Crystal & Space group & Theory & Result \\
\hline
NaSn3P3 & Pmc21 & r2SCAN+rVV10 & Sn 5s electron count per atom (filled states) 1.4; occupied Sn 5s band centre relative to the VBM -6.95 eV; Sn 5p electron count per atom (filled states) 2.3; P 3p electron count per atom (filled states) 3.8; occupied P 3p band centre relative to the VBM -2.57 eV \\
Bi₂Au₅F₂₁ & P1̄, triclinic & DFT (r2SCAN) & Bi 6s electron count per atom (filled states) 1.9; occupied Bi 6s band centre relative to the VBM -7.32 eV; Bi 6p electron count per atom (filled states) 0.8; occupied Bi 6p band centre relative to the VBM -4.71 eV; Au 5d electron count per atom (filled states) 8.6; occupied Au 5d band centre relative to the VBM -2.72 eV \\
BaAcFeO₄ & I4mm, tetragonal & r2SCAN+U & Ac 5f electron count per atom (filled states) 0.4; occupied Ac 5f band centre relative to the VBM -2.20 eV; O 2p electron count per atom (filled states) 5.1; occupied O 2p band centre relative to the VBM -1.92 eV \\
C₁₅H₁₇N₃O₂S & P1̄, triclinic & r2SCAN+rVV10 & N 2p electron count per atom (filled states) 2.9; occupied N 2p band centre relative to the VBM -6.95 eV; S 3p electron count per atom (filled states) 4.4; occupied S 3p band centre relative to the VBM -1.56 eV \\
Ba₂Pd₂Ga & C2/c, monoclinic & DFT (r2SCAN) & Ga 4p electron count per atom (filled states) 2.6; Ga 4p-band center vs. EF (occupied states) -2.00 eV \\
CaBiAlO₄ & Cmcm, orthorhombic & DFT (r2SCAN) & Bi 6s electron count per atom (filled states) 1.7; occupied Bi 6s band centre relative to the VBM -8.81 eV; Bi 6p electron count per atom (filled states) 1.4; occupied Bi 6p band centre relative to the VBM -4.07 eV; Al 3p electron count per atom (filled states) 0.7; occupied Al 3p band centre relative to the VBM -3.82 eV \\
La₆BiAs₂Te₃ & C2/m, monoclinic & r2SCAN+rVV10 & La 5d electron count per atom (filled states) 2.1; La 4f electron count per atom (filled states) 0.2; La 4f-band center vs. EF (occupied states) -2.15 eV; Bi 6s electron count per atom (filled states) 1.5; Bi 6s-band center vs. EF (occupied states) -10.83 eV; Bi 6p electron count per atom (filled states) 3.6 \\
AgAl2O(BO3)2 & C2 & DFT (r2SCAN) & Ag 4d electron count per atom (filled states) 9.4; occupied Ag 4d band centre relative to the VBM -2.35 eV; Al 3p electron count per atom (filled states) 0.7; occupied Al 3p band centre relative to the VBM -3.57 eV; B 2p electron count per atom (filled states) 1.0; occupied B 2p band centre relative to the VBM -4.83 eV \\